At the HSE06 level, a near-interface Si vacancy with 2 added H in an amorphous SiO₂/amorphous InGaZnO₄ stack (1.8 Å from interface 1 on the amorphous SiO₂ side) (remark: one site in one model; includes a wider rearrangement of the stack; an unsure charge correction; this method missed its lab check) shows an E_t − E_v (0/-2), a-InGaZnO₄ of 1.79 eV.